Simulation summary

compound, system, functional, remark, result
"Si(110), with one H on each top Si atom", "etch step (*Si)(*SiH)SiH2 + H(g) → (*Si)SiH3 + *SiH• (H• breaking the Si-Si chain bond; once the site has reacted with 1 H2), 1.25 nm² cell", r²SCAN+rVV10, not checked against measurements; other bonds change too, product energy minus the sum of the isolated reactant energies -0.27 eV
clean β-Ga2O3(010), "ligand transfer O* + MoF6 → O-MoF5* + F*, which hands F to a top Ga atom (originally bonded to 3 O), 1.37 nm² surface cell", RPBE//r²SCAN+rVV10, "not checked against measurements; the surface is metastable, as it has a lower form", reaction energy with the separated reactants as the zero of energy -0.72 eV
dissociation of adsorbed O2 into 2 adsorbed O atoms on Rh(111) at an O precoverage of 11.9 nm⁻², surface cell area 1.01 nm², rev-vdW-DF2, not checked against measurements, reaction energy at infinite separation of the adsorbed species -1.46 eV
Si2N2O (amorphous), "reaction Si-N + H2O → Si-OH + H-N of one molecule with one Si-N bond, for one 1.88 Å Si–N bond chosen for its low-energy transition state, attacked Si coordinated by 4 N, leaving N by 3 Si, Si–N–Si angles 89° and 156° to that bond", PBE0-D3(BJ) on r²SCAN+rVV10 geometries, the same calculation in r2SCAN+rVV10 missed its lab check on reaction energies; a learned potential made the glass, "energy of reaction from the separated gas molecule and glass, negative when energetically favored -1.43 eV"
amorphous SiO2 surface with an OH density of 4.1 nm⁻², "reaction O-H* + GaMe3 → O-GaMe2* + CH4 (GaMe3 = trimethylgallium), 1.45 nm² supercell", optB88-vdW//r²SCAN+rVV10, not checked against measurements; one patch of a glass that a learned potential made; the slab has a lower form, reaction energy from the separated reactants to the adsorbed products -1.84 eV; E(separated products) − E(separated reactants) -1.73 eV; E_des of the gaseous product 0.11 eV
clean (100) surface of TiN, "reaction [C5H7O2]* + Mo(C6H6)2 → [C5H7O2]Mo(C6H6)* + C6H6 at a full inhibitor layer of acetylacetone (enol) (bound by Hacac → C5H7O2* + ½ H2; 3.4 per nm²), less one molecule per cell,, 1.78 nm² supercell", optB88-vdW//r²SCAN+rVV10, not checked against measurements; a structure isn't fully relaxed, reaction energy from the separated reactants to the adsorbed products 0.09 eV; E(separated products) − E(separated reactants) 0.52 eV
Nb(110) whose terrace holds 3.3 Cl atoms per nm², "etch step *NbO + *Cl → NbOCl(g) (the Nb is an adatom, and takes Cl from the terrace), 1.23 nm² surface cell", r²SCAN+rVV10, not checked against measurements, "ΔE to the adsorbed final state, prior to desorption 0.28 eV; ΔE_rxn with the product adsorbed in its lowest-energy form found -0.11 eV"
SiH4* → SiH3* + H* step on the Ni-terminated δ-Ni2Si(100) slab (axes b < a < c), -, r²SCAN+rVV10//rev-vdW-DF2, not checked against measurements, reaction energy at infinite separation of the adsorbed species -0.53 eV
bond scission of adsorbed BHCl that gives BH* and Cl* on molybdenum (110), -, r²SCAN+rVV10//rev-vdW-DF2, not checked against measurements, reaction energy at infinite separation of the adsorbed species -0.93 eV
bare Cu(111) surface, "reaction [C6H6N]* + Hf(MeCp)2Me(OMe) → Me* + [C6H6N]Hf(MeCp)2(OMe) (Hf(MeCp)2Me(OMe) = methoxo(methyl)bis(methylcyclopentadienyl)hafnium) at a full inhibitor layer of aniline (bound by aniline → C6H6N* + ½ H2; 5.4 per nm²), less one molecule per cell,, 1.48 nm² supercell", rev-vdW-DF2//r²SCAN+rVV10, "not checked against measurements; a surface atom is drawn up, over an unknown barrier; the separated products may be too high", E(separated products) − E(separated reactants) 1.51 eV
the reaction SiH2CH2CHCH2* → SiHCH2CHCH2* + H* on Si-terminated NiSi2(111), -, optB88-vdW//rev-vdW-DF2, not checked against measurements, reaction energy at infinite separation of the adsorbed species -0.12 eV
bare Ru(0001) surface, "reaction HfCl4 → HfCl3* + Cl* at a full inhibitor layer of N,N-dimethylaniline (bound by PhNMe2 → C8H10N* + ½ H2; 1.9 per nm²), less one molecule per cell,, 1.57 nm² supercell", optB88-vdW//r²SCAN+rVV10, not checked against measurements, reaction energy from the separated reactants to the adsorbed products -2.73 eV
bond scission of adsorbed SiH3Cl that gives SiH2Cl* and H* on tungsten (110), -, r²SCAN+rVV10//rev-vdW-DF2, not checked against measurements, reaction energy at infinite separation of the adsorbed species -0.43 eV
Ti(CH3)Cl2_ads → Ti(CH3)Cl_ads + Cl_ads on silicon-terminated TiSi2(111) with the C54 structure, -, RPBE//rev-vdW-DF2, this method puts whole depositions too far uphill; a pose that displaces a surface atom is lower, reaction energy at infinite separation of the adsorbed species -0.20 eV
surface reaction IrH* → Ir* + H* on the Al/Ir-terminated IrAl(110) surface, -, r²SCAN+rVV10//rev-vdW-DF2, this method puts whole depositions too far uphill, reaction energy at infinite separation of the adsorbed species -0.11 eV
amorphous Ta2O5 surface with an OH density of 4.7 nm⁻², "reaction O-[C3H9Si]* + Hf(NMe2)4 → O-Hf(NMe2)3* + [C3H9Si]NMe2 (Hf(NMe2)4 = tetrakis(dimethylamido)hafnium) at a full inhibitor layer of (dimethylamino)trimethylsilane (bound by SiMe3(NMe2) + H* → SiC3H9* + C2H7N; 3.9 per nm²), less one molecule per cell,, 1.27 nm² supercell", ωB97M-V//r²SCAN+rVV10, not checked against measurements; one patch of a glass that a learned potential made; the slab has a lower form, reaction energy from the separated reactants to the adsorbed products -0.38 eV; E(separated products) − E(separated reactants) -0.49 eV